DFT results

At the hybrid DFT (HSE06) level, AlVO4 in F-43m (-1% biaxial strain in the (001) plane) shows a lowest optical phonon at the zone centre (negative if imaginary) of -40.79 cm⁻¹.